Relaxed structures from a DFT study of the reaction O-AlMe2* + H2O → O-AlMe(OH)* + CH4 (co-reactant's ligand exchange; following O-H* + AlMe3 → O-AlMe2* + CH4; the grafted Al is bonded to one O and one OH of the surface) on hydroxylated monoclinic HfO2(-111), with 2.3 terminal OH and 2.3 bridging OH per nm²

They can include metastable forms, forms that only their symmetry keeps from distorting, and reference structures, such as a clean host or a free molecule. Many lattices were held, and may come from another functional. Learned potentials proposed many of the starting structures, and made any amorphous part.

A slab (1 Al, 2 C, 19 H, 36 Hf and 79 O atoms), relaxed in r2SCAN+rVV10 with the first 45 atoms held:
137
Lattice="11.8704 0 0 -4.9449 11.0328 0 0 0 27.5" pbc="T T F"
H 5.751 0.775 6.004
H 0.148 4.439 6
H 6.411 8.122 6.001
O 6.536 0.742 6.556
O 0.933 4.409 6.553
O 7.196 8.091 6.554
H 7.313 2.317 6.789
H 1.708 5.995 6.787
H -3.897 9.674 6.787
O 7.827 3.063 7.194
O 2.221 6.74 7.193
O -3.384 10.418 7.194
O 10.59 0.437 7.717
O 4.985 4.115 7.717
O -0.62 7.793 7.717
O 4.18 0.523 7.891
O -1.425 4.201 7.891
O 4.84 7.878 7.891
O 1.743 1.992 8.309
Hf 9.5 2.307 8.263
O 8.008 5.67 8.308
Hf 3.895 5.984 8.263
O 2.403 9.348 8.307
Hf -1.71 9.662 8.263
Hf 6.26 0.164 8.485
O 8.253 0.694 8.528
Hf 3.756 2.563 8.468
Hf 0.655 3.841 8.484
O 2.648 4.372 8.528
Hf -1.849 6.241 8.467
Hf 6.92 7.519 8.484
O -2.957 8.05 8.527
Hf 4.416 9.918 8.467
Hf 0.508 0.409 8.787
Hf 6.774 4.087 8.787
Hf 1.168 7.764 8.787
O 5.817 2.116 9.188
O 0.213 5.793 9.187
O 6.478 9.47 9.187
O -0.556 2.245 9.378
O 5.71 5.923 9.378
O 0.104 9.6 9.378
O 8.502 3.201 9.728
O 2.897 6.879 9.728
O -2.708 10.556 9.728
O 3.696 2.764 10.432
O -1.908 6.435 10.435
O 4.359 10.115 10.436
O 6.611 0.144 10.785
O 1.003 3.829 10.785
O 7.271 7.513 10.791
O 0.204 0.291 10.937
O 6.471 3.982 10.942
O 0.867 7.652 10.937
Hf 5.493 1.978 11.288
Hf -0.111 5.654 11.292
Hf 6.147 9.334 11.289
Hf -0.274 2.276 11.541
Hf 0.389 9.627 11.542
O 4.224 0.41 11.612
O -1.379 4.091 11.629
Hf 5.996 5.961 11.576
O 4.885 7.769 11.62
O 9.62 1.683 11.673
O 4.023 5.36 11.688
O -1.597 9.038 11.675
Hf -2.696 10.855 11.743
Hf 8.504 3.504 11.759
Hf 2.914 7.171 11.757
Hf 8.358 0.121 11.981
Hf 2.752 3.793 11.98
Hf -2.853 7.461 11.982
O 1.762 1.793 12.341
O 8.024 5.482 12.365
O 2.431 9.145 12.356
O 7.233 1.955 12.493
O 1.64 5.633 12.504
O -3.983 9.307 12.53
O 4.538 2.997 12.825
O -1.053 6.696 12.826
O 5.218 10.356 12.846
O -0.298 2.495 13.573
O 5.982 6.242 13.612
O 0.378 9.876 13.569
O 8.785 3.523 13.92
O -2.409 10.884 13.902
O 3.208 7.204 13.958
O 2.394 3.632 14.066
O -3.169 7.347 14.082
O 3.08 11.032 14.06
Hf 1.462 1.689 14.502
Hf 7.688 5.379 14.548
Hf 2.129 9.04 14.506
O 5.598 1.374 14.714
O -0.017 5.058 14.668
Hf -3.612 9.3 14.729
Hf 7.585 1.93 14.793
Hf 4.482 3.184 14.788
Hf 1.986 5.595 14.787
Hf -1.104 6.874 14.788
Hf 5.151 10.606 14.806
O 6.277 8.777 14.858
O 0.259 0.093 15.018
Hf -1.272 3.477 15.015
O 6.495 3.753 15.01
O 0.899 7.442 14.992
Hf -0.594 10.825 15.026
Hf 4.998 7.193 15.129
O 4.041 5.149 15.337
O 9.653 1.577 15.411
O -1.552 8.936 15.396
O -2.334 5.339 15.544
O 3.923 9.097 15.535
O 3.26 1.643 15.568
O 0.404 2.72 16.081
O 6.718 6.399 16.117
O 1.073 10.068 16.09
H 0.906 3.48 16.487
H 1.593 10.823 16.486
O 7.291 1.321 16.72
O 1.593 5.034 16.705
O -3.684 8.727 16.796
H -2.749 8.771 17.044
H 4.197 5.869 17.093
O 4.089 6.837 17.171
H 8.084 1.278 17.262
H 2.178 5.167 17.453
Al 7.397 7.248 17.553
H 4.673 7.172 17.885
H -2.119 6.214 18.043
H 5.387 8.859 18.399
C 8.774 6.253 18.536
H 8.477 5.207 18.687
C 6.074 8.095 18.789
H 6.768 8.657 19.43
H -2.935 6.676 19.535
H 5.516 7.47 19.501

A slab (1 Al, 2 C, 19 H, 36 Hf and 79 O atoms), relaxed in r2SCAN+rVV10 with the first 45 atoms held:
137
Lattice="11.8704 0 0 -4.9449 11.0328 0 0 0 27.5" pbc="T T F"
H 5.751 0.775 6.004
H 0.148 4.439 6
H 6.411 8.122 6.001
O 6.536 0.742 6.556
O 0.933 4.409 6.553
O 7.196 8.091 6.554
H 7.313 2.317 6.789
H 1.708 5.995 6.787
H -3.897 9.674 6.787
O 7.827 3.063 7.194
O 2.221 6.74 7.193
O -3.384 10.418 7.194
O 10.59 0.437 7.717
O 4.985 4.115 7.717
O -0.62 7.793 7.717
O 4.18 0.523 7.891
O -1.425 4.201 7.891
O 4.84 7.878 7.891
O 1.743 1.992 8.309
Hf 9.5 2.307 8.263
O 8.008 5.67 8.308
Hf 3.895 5.984 8.263
O 2.403 9.348 8.307
Hf -1.71 9.662 8.263
Hf 6.26 0.164 8.485
O 8.253 0.694 8.528
Hf 3.756 2.563 8.468
Hf 0.655 3.841 8.484
O 2.648 4.372 8.528
Hf -1.849 6.241 8.467
Hf 6.92 7.519 8.484
O -2.957 8.05 8.527
Hf 4.416 9.918 8.467
Hf 0.508 0.409 8.787
Hf 6.774 4.087 8.787
Hf 1.168 7.764 8.787
O 5.817 2.116 9.188
O 0.213 5.793 9.187
O 6.478 9.47 9.187
O -0.556 2.245 9.378
O 5.71 5.923 9.378
O 0.104 9.6 9.378
O 8.502 3.201 9.728
O 2.897 6.879 9.728
O -2.708 10.556 9.728
O 3.696 2.764 10.434
O -1.9 6.442 10.433
O 4.359 10.116 10.436
O 6.608 0.145 10.784
O 1.007 3.828 10.784
O 7.27 7.52 10.79
O 0.207 0.293 10.939
O 6.467 3.977 10.941
O 0.866 7.652 10.937
Hf 5.491 1.982 11.291
Hf -0.108 5.655 11.292
Hf 6.145 9.334 11.293
Hf -0.27 2.277 11.541
Hf 0.387 9.629 11.542
O 4.224 0.411 11.616
O -1.377 4.09 11.617
Hf 5.995 5.963 11.573
O 4.882 7.77 11.612
O 9.624 1.681 11.669
Hf 8.509 3.499 11.748
O 4.02 5.361 11.685
O -1.598 9.038 11.668
Hf -2.696 10.855 11.744
Hf 2.913 7.172 11.76
Hf 8.358 0.119 11.978
Hf 2.754 3.795 11.983
Hf -2.849 7.462 11.976
O 1.767 1.795 12.347
O 8.041 5.481 12.325
O 2.417 9.148 12.354
O 7.235 1.951 12.492
O 1.637 5.631 12.506
O -3.982 9.307 12.535
O 4.539 3.001 12.835
O -1.051 6.688 12.836
O 5.21 10.359 12.847
O -0.282 2.518 13.571
O 5.992 6.23 13.597
O 0.344 9.856 13.579
O 8.802 3.519 13.905
O -2.42 10.878 13.906
O 3.204 7.212 13.958
O 2.414 3.647 14.078
O -3.163 7.341 14.073
O 3.069 11.021 14.057
Hf 1.463 1.688 14.502
Hf 7.717 5.354 14.493
Hf 2.113 9.037 14.5
O 5.579 1.372 14.72
O -0.009 5.066 14.708
Hf -3.637 9.288 14.73
Hf 7.579 1.925 14.778
Hf 4.485 3.202 14.8
Hf 1.988 5.605 14.793
Hf -1.112 6.876 14.8
O 6.253 8.759 14.806
Hf 5.134 10.583 14.811
O 0.249 0.089 15.017
Hf -1.268 3.475 15.021
O 6.496 3.737 14.959
O 0.887 7.447 15.013
Hf -0.614 10.822 15.036
Hf 4.997 7.14 15.164
O 9.649 1.576 15.387
O 4.045 5.212 15.392
O -1.623 8.939 15.456
O 3.252 1.649 15.572
O -2.323 5.33 15.558
O 3.881 9.086 15.552
O 6.796 6.282 16.032
O 0.407 2.716 16.091
O 1.056 10.07 16.095
H 0.924 3.472 16.487
H 1.577 10.827 16.483
O 7.289 1.325 16.71
O 1.682 5.016 16.721
O 7.959 8.717 16.839
H 8.085 1.299 17.249
H 2.472 4.985 17.269
O 5.206 7.603 17.317
H -3.046 8.786 17.263
H 11.194 0.114 17.399
Al 6.981 7.297 17.442
H 4.712 8.386 17.574
H 4.548 10.599 17.673
C 5.477 10.936 18.143
H 10.219 0.82 18.698
H 5.834 10.167 18.829
H 8.742 6.311 19.01
C 7.715 6.677 19.128
H 7.13 5.846 19.534
H 7.742 7.453 19.901

A slab (1 Al, 2 C, 19 H, 36 Hf and 79 O atoms), relaxed in r2SCAN+rVV10 with the first 45 atoms held:
137
Lattice="11.8704 0 0 -4.9449 11.0328 0 0 0 27.5" pbc="T T F"
H 5.751 0.775 6.004
H 0.148 4.439 6
H 6.411 8.122 6.001
O 6.536 0.742 6.556
O 0.933 4.409 6.553
O 7.196 8.091 6.554
H 7.313 2.317 6.789
H 1.708 5.995 6.787
H -3.897 9.674 6.787
O 7.827 3.063 7.194
O 2.221 6.74 7.193
O -3.384 10.418 7.194
O 10.59 0.437 7.717
O 4.985 4.115 7.717
O -0.62 7.793 7.717
O 4.18 0.523 7.891
O -1.425 4.201 7.891
O 4.84 7.878 7.891
O 1.743 1.992 8.309
Hf 9.5 2.307 8.263
O 8.008 5.67 8.308
Hf 3.895 5.984 8.263
O 2.403 9.348 8.307
Hf -1.71 9.662 8.263
Hf 6.26 0.164 8.485
O 8.253 0.694 8.528
Hf 3.756 2.563 8.468
Hf 0.655 3.841 8.484
O 2.648 4.372 8.528
Hf -1.849 6.241 8.467
Hf 6.92 7.519 8.484
O -2.957 8.05 8.527
Hf 4.416 9.918 8.467
Hf 0.508 0.409 8.787
Hf 6.774 4.087 8.787
Hf 1.168 7.764 8.787
O 5.817 2.116 9.188
O 0.213 5.793 9.187
O 6.478 9.47 9.187
O -0.556 2.245 9.378
O 5.71 5.923 9.378
O 0.104 9.6 9.378
O 8.502 3.201 9.728
O 2.897 6.879 9.728
O -2.708 10.556 9.728
O 3.699 2.774 10.433
O -1.908 6.445 10.439
O 4.368 10.125 10.435
O 6.611 0.148 10.779
O 1.002 3.832 10.788
O 7.283 7.517 10.796
O 0.21 0.291 10.943
O 6.468 3.979 10.938
O 0.865 7.654 10.94
Hf 5.49 1.981 11.291
Hf -0.127 5.666 11.314
Hf 6.156 9.332 11.292
Hf -0.27 2.281 11.538
Hf 5.999 5.966 11.546
Hf 0.389 9.633 11.539
O 4.218 0.415 11.593
O -1.385 4.086 11.618
O 4.883 7.772 11.588
O 9.624 1.679 11.672
O 4.021 5.362 11.679
O -1.593 9.039 11.685
Hf -2.696 10.854 11.745
Hf 8.504 3.495 11.753
Hf 2.912 7.176 11.75
Hf 8.36 0.119 11.978
Hf 2.753 3.796 11.978
Hf -2.828 7.452 12.014
O 1.77 1.803 12.342
O 2.428 9.156 12.342
O 8.018 5.478 12.355
O 7.229 1.946 12.492
O 1.638 5.63 12.506
O -3.976 9.301 12.548
O 4.535 3.001 12.842
O -1.067 6.658 12.872
O 5.214 10.345 12.854
O -0.278 2.518 13.57
O 5.969 6.262 13.576
O 0.378 9.922 13.56
O 8.788 3.502 13.9
O 3.221 7.206 13.913
O -2.415 10.906 13.9
O 2.413 3.662 14.087
O -3.169 7.337 14.12
O 3.086 11.028 14.068
Hf 1.468 1.691 14.496
Hf 7.706 5.363 14.513
Hf 2.126 9.05 14.484
O 5.585 1.402 14.738
O -0.009 5.06 14.742
Hf 1.983 5.633 14.745
Hf -3.619 9.305 14.742
Hf 7.581 1.928 14.79
Hf 4.482 3.213 14.806
Hf 5.145 10.579 14.815
Hf -1.124 6.888 14.915
O 0.898 7.467 14.89
O 6.272 8.77 14.855
O 0.253 0.099 15.015
Hf -1.279 3.472 15.009
O 6.488 3.76 14.972
Hf -0.602 10.838 15.028
Hf 5.015 7.138 15.092
O 9.661 1.571 15.407
O 4.01 5.241 15.421
O -1.59 8.98 15.403
O 3.907 9.039 15.536
O 3.253 1.667 15.573
O 9.494 5.277 15.555
O 6.7 6.335 16.044
O 0.408 2.718 16.1
O 1.071 10.07 16.078
H 0.909 3.446 16.519
H 1.589 10.814 16.489
O 7.298 1.337 16.72
O 1.616 5.305 16.776
O -3.775 8.688 16.817
H 0.313 6.191 17.144
O -0.557 6.708 17.103
H -2.874 8.724 17.163
H 8.088 1.299 17.268
H 2.392 5.332 17.345
Al 7.14 7.264 17.503
H -1.206 6.234 17.642
H 4.848 8.655 17.708
H 8.858 5.468 18.169
C 5.386 7.848 18.216
H 4.68 7.008 18.313
C 8.384 6.306 18.699
H -2.696 6.94 19.121
H 5.536 8.205 19.244
H 7.869 5.863 19.559

A slab (1 Al, 2 C, 19 H, 36 Hf and 79 O atoms), relaxed in r2SCAN+rVV10 with the first 45 atoms held:
137
Lattice="11.8704 0 0 -4.9449 11.0328 0 0 0 27.5" pbc="T T F"
H 5.751 0.775 6.004
H 0.148 4.439 6
H 6.411 8.122 6.001
O 6.536 0.742 6.556
O 0.933 4.409 6.553
O 7.196 8.091 6.554
H 7.313 2.317 6.789
H 1.708 5.995 6.787
H -3.897 9.674 6.787
O 7.827 3.063 7.194
O 2.221 6.74 7.193
O -3.384 10.418 7.194
O 10.59 0.437 7.717
O 4.985 4.115 7.717
O -0.62 7.793 7.717
O 4.18 0.523 7.891
O -1.425 4.201 7.891
O 4.84 7.878 7.891
O 1.743 1.992 8.309
Hf 9.5 2.307 8.263
O 8.008 5.67 8.308
Hf 3.895 5.984 8.263
O 2.403 9.348 8.307
Hf -1.71 9.662 8.263
Hf 6.26 0.164 8.485
O 8.253 0.694 8.528
Hf 3.756 2.563 8.468
Hf 0.655 3.841 8.484
O 2.648 4.372 8.528
Hf -1.849 6.241 8.467
Hf 6.92 7.519 8.484
O -2.957 8.05 8.527
Hf 4.416 9.918 8.467
Hf 0.508 0.409 8.787
Hf 6.774 4.087 8.787
Hf 1.168 7.764 8.787
O 5.817 2.116 9.188
O 0.213 5.793 9.187
O 6.478 9.47 9.187
O -0.556 2.245 9.378
O 5.71 5.923 9.378
O 0.104 9.6 9.378
O 8.502 3.201 9.728
O 2.897 6.879 9.728
O -2.708 10.556 9.728
O 3.696 2.774 10.436
O -1.898 6.445 10.433
O 4.364 10.129 10.434
O 6.608 0.149 10.789
O 1.015 3.829 10.791
O 7.274 7.52 10.781
O 0.207 0.295 10.94
O 6.469 3.98 10.942
O 0.867 7.651 10.94
Hf 5.476 1.993 11.311
Hf -0.101 5.652 11.293
Hf 6.147 9.334 11.289
Hf -0.267 2.284 11.542
Hf 0.388 9.634 11.539
O 4.218 0.408 11.603
O -1.377 4.092 11.602
Hf 5.995 5.967 11.556
O 4.875 7.773 11.58
O 9.626 1.681 11.674
Hf 8.512 3.503 11.745
O 4.027 5.361 11.701
O -1.597 9.039 11.671
Hf -2.7 10.855 11.745
Hf 2.911 7.169 11.757
Hf 8.359 0.119 11.974
Hf 2.774 3.784 12.012
Hf -2.847 7.467 11.973
O 8.033 5.488 12.328
O 2.425 9.152 12.348
O 1.762 1.798 12.355
O 7.242 1.953 12.493
O 1.639 5.624 12.518
O -3.988 9.303 12.534
O -1.053 6.683 12.838
O 4.523 2.964 12.865
O 5.205 10.343 12.854
O -0.291 2.53 13.575
O 6.002 6.319 13.572
O 0.364 9.88 13.574
O 8.837 3.529 13.892
O 3.204 7.218 13.935
O -2.416 10.867 13.892
O 8.013 -0.001 14.068
O 2.423 3.653 14.116
O -3.159 7.354 14.076
Hf 1.459 1.686 14.505
Hf 7.724 5.381 14.48
Hf 2.126 9.04 14.486
Hf 7.589 1.956 14.728
O -0.012 5.076 14.728
Hf -3.62 9.298 14.74
O 5.596 1.384 14.772
O 6.503 3.776 14.78
Hf 1.989 5.617 14.798
Hf -1.11 6.884 14.802
Hf 5.142 10.586 14.812
Hf 4.469 3.208 14.903
O 6.273 8.773 14.867
O 0.247 0.096 15.008
Hf -1.261 3.481 15.035
O 0.894 7.457 15.005
Hf -0.614 10.834 15.03
Hf 5.009 7.152 15.115
O 9.624 1.572 15.412
O 4.047 5.268 15.4
O -1.593 8.944 15.443
O 3.9 9.07 15.526
O 3.231 1.6 15.56
O -2.337 5.341 15.559
O 6.721 6.274 16.04
O 0.411 2.717 16.091
O 1.065 10.064 16.103
H 0.93 3.472 16.489
H 1.568 10.785 16.53
O 1.689 5.012 16.723
O 7.237 1.66 16.765
O -3.846 8.707 16.819
H 5.949 2.597 17.126
O 5.146 3.212 17.076
H 5.509 4.104 17.189
H -2.967 8.73 17.219
H 8.022 1.654 17.321
H 2.468 4.946 17.284
H 4.198 7.443 17.434
Al 7.017 7.307 17.451
C 5.122 7.794 17.925
H 4.942 8.86 18.098
H 9.036 6.151 18.557
C 8.057 6.505 18.901
H 5.058 7.299 18.906
H 7.55 5.636 19.337
H 8.241 7.198 19.731

A slab (1 Al, 2 C, 19 H, 36 Hf and 79 O atoms), relaxed in r2SCAN+rVV10 with the first 45 atoms held:
137
Lattice="11.8704 0 0 -4.9449 11.0328 0 0 0 27.5" pbc="T T F"
H 5.751 0.775 6.004
H 0.148 4.439 6
H 6.411 8.122 6.001
O 6.536 0.742 6.556
O 0.933 4.409 6.553
O 7.196 8.091 6.554
H 7.313 2.317 6.789
H 1.708 5.995 6.787
H -3.897 9.674 6.787
O 7.827 3.063 7.194
O 2.221 6.74 7.193
O -3.384 10.418 7.194
O 10.59 0.437 7.717
O 4.985 4.115 7.717
O -0.62 7.793 7.717
O 4.18 0.523 7.891
O -1.425 4.201 7.891
O 4.84 7.878 7.891
O 1.743 1.992 8.309
Hf 9.5 2.307 8.263
O 8.008 5.67 8.308
Hf 3.895 5.984 8.263
O 2.403 9.348 8.307
Hf -1.71 9.662 8.263
Hf 6.26 0.164 8.485
O 8.253 0.694 8.528
Hf 3.756 2.563 8.468
Hf 0.655 3.841 8.484
O 2.648 4.372 8.528
Hf -1.849 6.241 8.467
Hf 6.92 7.519 8.484
O -2.957 8.05 8.527
Hf 4.416 9.918 8.467
Hf 0.508 0.409 8.787
Hf 6.774 4.087 8.787
Hf 1.168 7.764 8.787
O 5.817 2.116 9.188
O 0.213 5.793 9.187
O 6.478 9.47 9.187
O -0.556 2.245 9.378
O 5.71 5.923 9.378
O 0.104 9.6 9.378
O 8.502 3.201 9.728
O 2.897 6.879 9.728
O -2.708 10.556 9.728
O 3.695 2.771 10.439
O -1.899 6.441 10.434
O 4.363 10.127 10.433
O 6.606 0.151 10.789
O 1.015 3.828 10.792
O 7.274 7.519 10.782
O 0.207 0.296 10.939
O 6.469 3.979 10.942
O 0.867 7.649 10.939
Hf 5.474 1.994 11.314
Hf -0.101 5.652 11.293
Hf 6.147 9.333 11.289
Hf -0.267 2.283 11.543
Hf 0.388 9.632 11.536
O 4.218 0.407 11.612
O -1.377 4.092 11.608
Hf 5.994 5.965 11.557
O 4.877 7.773 11.585
O 9.624 1.682 11.672
Hf 8.512 3.504 11.745
O 4.025 5.36 11.695
O -1.598 9.038 11.666
Hf -2.701 10.854 11.744
Hf 2.912 7.168 11.757
Hf 8.358 0.118 11.972
Hf 2.774 3.783 12.015
Hf -2.847 7.465 11.973
O 8.033 5.486 12.331
O 2.426 9.152 12.344
O 1.76 1.796 12.356
O 7.241 1.956 12.496
O 1.639 5.622 12.52
O -3.988 9.304 12.531
O -1.052 6.683 12.838
O 5.205 10.348 12.849
O 4.528 2.975 12.871
O -0.296 2.525 13.578
O 5.993 6.295 13.575
O 0.359 9.857 13.57
O 8.823 3.526 13.896
O 3.201 7.22 13.934
O -2.421 10.869 13.893
O 2.419 3.644 14.119
O -3.16 7.352 14.073
O 3.066 11.026 14.065
Hf 1.457 1.685 14.505
Hf 7.718 5.378 14.488
Hf 2.126 9.035 14.485
O 5.589 1.37 14.735
Hf 7.582 1.949 14.726
O -0.013 5.072 14.73
Hf -3.627 9.296 14.74
Hf 1.989 5.615 14.794
Hf -1.111 6.883 14.801
O 6.266 8.774 14.843
Hf 5.138 10.584 14.808
Hf 4.48 3.219 14.912
O 6.501 3.766 14.856
O 0.242 0.096 15.01
Hf -1.268 3.48 15.033
O 0.893 7.453 15.009
Hf -0.615 10.826 15.013
Hf 5.011 7.148 15.122
O 9.615 1.572 15.416
O 4.042 5.265 15.381
O -1.6 8.942 15.444
O 3.899 9.07 15.528
O 3.221 1.595 15.583
O -2.337 5.34 15.556
O 6.742 6.312 16.019
O 0.405 2.718 16.096
O 1.058 10.065 16.1
H 0.924 3.474 16.488
H 1.569 10.793 16.51
O 1.702 5.014 16.725
O 7.222 1.593 16.76
O -3.866 8.728 16.822
H 5.941 2.48 17.122
O 5.058 2.982 17.105
H -2.989 8.749 17.226
H 8.008 1.608 17.315
H 2.494 4.988 17.272
H 4.186 7.39 17.42
H 4.413 2.397 17.52
Al 7.009 7.309 17.453
C 5.101 7.769 17.908
H 4.894 8.829 18.085
H -2.802 6.249 18.577
C 8.064 6.54 18.907
H 5.051 7.265 18.885
H 7.593 5.632 19.303
H 8.191 7.22 19.758

A slab (1 Al, 2 C, 19 H, 36 Hf and 79 O atoms), relaxed in r2SCAN+rVV10 with the first 45 atoms held:
137
Lattice="11.8704 0 0 -4.9449 11.0328 0 0 0 27.5" pbc="T T F"
H 5.751 0.775 6.004
H 0.148 4.439 6
H 6.411 8.122 6.001
O 6.536 0.742 6.556
O 0.933 4.409 6.553
O 7.196 8.091 6.554
H 7.313 2.317 6.789
H 1.708 5.995 6.787
H -3.897 9.674 6.787
O 7.827 3.063 7.194
O 2.221 6.74 7.193
O -3.384 10.418 7.194
O 10.59 0.437 7.717
O 4.985 4.115 7.717
O -0.62 7.793 7.717
O 4.18 0.523 7.891
O -1.425 4.201 7.891
O 4.84 7.878 7.891
O 1.743 1.992 8.309
Hf 9.5 2.307 8.263
O 8.008 5.67 8.308
Hf 3.895 5.984 8.263
O 2.403 9.348 8.307
Hf -1.71 9.662 8.263
Hf 6.26 0.164 8.485
O 8.253 0.694 8.528
Hf 3.756 2.563 8.468
Hf 0.655 3.841 8.484
O 2.648 4.372 8.528
Hf -1.849 6.241 8.467
Hf 6.92 7.519 8.484
O -2.957 8.05 8.527
Hf 4.416 9.918 8.467
Hf 0.508 0.409 8.787
Hf 6.774 4.087 8.787
Hf 1.168 7.764 8.787
O 5.817 2.116 9.188
O 0.213 5.793 9.187
O 6.478 9.47 9.187
O -0.556 2.245 9.378
O 5.71 5.923 9.378
O 0.104 9.6 9.378
O 8.502 3.201 9.728
O 2.897 6.879 9.728
O -2.708 10.556 9.728
O 3.695 2.774 10.436
O -1.898 6.445 10.434
O 4.364 10.13 10.434
O 6.608 0.148 10.789
O 1.015 3.828 10.792
O 7.274 7.521 10.782
O 0.207 0.295 10.94
O 6.468 3.98 10.942
O 0.867 7.651 10.94
Hf 5.476 1.993 11.31
Hf -0.101 5.652 11.293
Hf 6.147 9.334 11.289
Hf -0.267 2.284 11.542
Hf 0.388 9.634 11.539
O 4.218 0.407 11.604
O -1.377 4.092 11.602
Hf 5.994 5.967 11.555
O 4.875 7.773 11.578
O 9.626 1.681 11.675
Hf 8.512 3.503 11.745
O 4.027 5.36 11.702
O -1.597 9.039 11.671
Hf -2.7 10.855 11.745
Hf 2.91 7.169 11.757
Hf 8.358 0.119 11.975
Hf 2.773 3.783 12.012
Hf -2.847 7.467 11.973
O 8.033 5.488 12.327
O 2.425 9.152 12.348
O 1.761 1.796 12.357
O 7.242 1.952 12.493
O 1.638 5.624 12.519
O -3.989 9.304 12.535
O -1.053 6.682 12.839
O 4.521 2.961 12.865
O 5.205 10.343 12.854
O -0.291 2.53 13.576
O 6.001 6.321 13.57
O 0.364 9.881 13.575
O 8.837 3.528 13.891
O 3.203 7.218 13.934
O -2.416 10.866 13.894
O 8.012 0 14.07
O 2.423 3.652 14.118
O -3.158 7.354 14.076
Hf 1.459 1.685 14.505
Hf 7.723 5.38 14.478
Hf 2.125 9.039 14.487
Hf 7.59 1.958 14.729
O -0.012 5.077 14.733
Hf -3.621 9.297 14.742
O 5.597 1.384 14.778
O 6.501 3.777 14.771
Hf 1.989 5.616 14.799
Hf -1.11 6.884 14.803
Hf 5.141 10.586 14.812
Hf 4.468 3.208 14.903
O 6.273 8.773 14.868
O 0.246 0.095 15.011
Hf -1.262 3.481 15.035
O 0.894 7.457 15.007
Hf -0.614 10.834 15.031
Hf 5.008 7.153 15.114
O 9.624 1.571 15.412
O 4.046 5.269 15.399
O -1.593 8.944 15.446
O 3.9 9.069 15.525
O 3.23 1.6 15.561
O -2.338 5.34 15.558
O 6.717 6.269 16.036
O 0.409 2.717 16.092
O 1.067 10.064 16.105
H 0.928 3.473 16.488
H 1.569 10.783 16.533
O 1.692 5.006 16.723
O 7.241 1.689 16.769
O -3.841 8.697 16.821
H 5.956 2.615 17.122
O 5.149 3.225 17.072
H 5.508 4.12 17.173
H -2.959 8.717 17.213
H 8.022 1.701 17.332
H 2.476 4.93 17.276
Al 7.019 7.296 17.45
H 4.214 7.387 17.456
C 5.129 7.805 17.914
H 4.924 8.875 18.011
H 9.036 6.122 18.536
C 8.052 6.459 18.884
H 5.076 7.381 18.929
H 7.545 5.573 19.284
H 8.224 7.123 19.739

A slab (1 Al, 2 C, 17 H, 36 Hf and 78 O atoms), relaxed in r2SCAN+rVV10 with the first 45 atoms held:
134
Lattice="11.8704 0 0 -4.9449 11.0328 0 0 0 27.5" pbc="T T F"
H 5.751 0.775 6.004
H 0.148 4.439 6
H 6.411 8.122 6.001
O 6.536 0.742 6.556
O 0.933 4.409 6.553
O 7.196 8.091 6.554
H 7.313 2.317 6.789
H 1.708 5.995 6.787
H -3.897 9.674 6.787
O 7.827 3.063 7.194
O 2.221 6.74 7.193
O -3.384 10.418 7.194
O 10.59 0.437 7.717
O 4.985 4.115 7.717
O -0.62 7.793 7.717
O 4.18 0.523 7.891
O -1.425 4.201 7.891
O 4.84 7.878 7.891
O 1.743 1.992 8.309
Hf 9.5 2.307 8.263
O 8.008 5.67 8.308
Hf 3.895 5.984 8.263
O 2.403 9.348 8.307
Hf -1.71 9.662 8.263
Hf 6.26 0.164 8.485
O 8.253 0.694 8.528
Hf 3.756 2.563 8.468
Hf 0.655 3.841 8.484
O 2.648 4.372 8.528
Hf -1.849 6.241 8.467
Hf 6.92 7.519 8.484
O -2.957 8.05 8.527
Hf 4.416 9.918 8.467
Hf 0.508 0.409 8.787
Hf 6.774 4.087 8.787
Hf 1.168 7.764 8.787
O 5.817 2.116 9.188
O 0.213 5.793 9.187
O 6.478 9.47 9.187
O -0.556 2.245 9.378
O 5.71 5.923 9.378
O 0.104 9.6 9.378
O 8.502 3.201 9.728
O 2.897 6.879 9.728
O -2.708 10.556 9.728
O 3.697 2.766 10.433
O -1.904 6.441 10.434
O 4.362 10.121 10.434
O 6.609 0.146 10.783
O 1.006 3.828 10.782
O 7.273 7.517 10.787
O 0.208 0.294 10.939
O 6.469 3.979 10.939
O 0.865 7.652 10.936
Hf 5.491 1.982 11.292
Hf -0.109 5.655 11.292
Hf 6.147 9.334 11.29
Hf -0.27 2.279 11.542
Hf 0.388 9.63 11.542
O 4.223 0.412 11.611
O -1.379 4.091 11.616
Hf 5.994 5.963 11.561
O 4.881 7.771 11.602
O 9.625 1.681 11.673
O 4.021 5.361 11.682
O -1.597 9.039 11.67
Hf -2.697 10.856 11.746
Hf 8.509 3.499 11.752
Hf 2.911 7.171 11.759
Hf 8.358 0.119 11.978
Hf 2.754 3.796 11.983
Hf -2.85 7.464 11.979
O 1.768 1.798 12.348
O 8.03 5.481 12.339
O 2.423 9.148 12.352
O 7.236 1.952 12.491
O 1.634 5.629 12.503
O -3.982 9.306 12.534
O 4.541 3.005 12.835
O -1.053 6.688 12.836
O 5.212 10.352 12.846
O -0.282 2.525 13.572
O 5.981 6.253 13.587
O 0.357 9.868 13.574
O 8.803 3.518 13.91
O 3.207 7.199 13.943
O -2.411 10.881 13.906
O 2.421 3.655 14.078
O -3.165 7.344 14.077
O 3.075 11.023 14.06
Hf 1.465 1.69 14.505
Hf 7.717 5.364 14.505
Hf 2.124 9.036 14.498
O 5.585 1.381 14.718
O -0.011 5.07 14.712
Hf -3.622 9.294 14.741
Hf 7.584 1.926 14.784
Hf 4.488 3.206 14.801
Hf 1.989 5.608 14.796
Hf -1.11 6.879 14.8
O 6.269 8.761 14.836
Hf 5.143 10.579 14.806
O 0.252 0.093 15.004
Hf -1.266 3.474 15.027
O 6.498 3.748 14.959
O 0.893 7.449 15.003
Hf -0.603 10.826 15.034
Hf 5.013 7.139 15.133
O 9.657 1.569 15.397
O 4.049 5.226 15.409
O -1.599 8.938 15.438
O 3.905 9.06 15.523
O 3.258 1.654 15.567
O -2.331 5.335 15.556
O 6.75 6.315 16.028
O 0.416 2.722 16.085
O 1.068 10.07 16.087
H 0.929 3.477 16.488
H 1.587 10.822 16.487
O 7.288 1.329 16.711
O 1.677 5.024 16.724
O -3.867 8.734 16.824
H -2.995 8.766 17.239
H 8.071 1.296 17.268
H 2.457 4.982 17.285
H 4.187 7.355 17.436
Al 7.011 7.316 17.46
C 5.097 7.78 17.898
H 4.873 8.844 18.017
H 9.059 6.252 18.604
C 8.053 6.552 18.924
H 5.056 7.333 18.903
H 7.576 5.651 19.328
H 8.179 7.241 19.767
